DFT results

## BaAg2GeS4 (I-42m)
LAK results
calculated lowest direct bandgap: 1.835 eV

## W2Mo2Se3STe4, ultrathin sheet, both in-plane lattice constants changed by +0.5%
GLLB-SC results
calculated lowest direct bandgap: 1.730 eV

## tetragonal barium metatitanate, 4 GPa
PBEsol results
calculated lowest direct bandgap: 2.115 eV
measured: BaTiO3 (tetragonal, P4mm) at ambient pressure: smallest direct gap 3.13 eV (single crystal, 298 K, from k^2 extrapolation, optical absorption edge)

## MgZn5O6 (C222), -1.5% strain applied along the [001] axis
PBEsol results
calculated lowest direct bandgap: 0.976 eV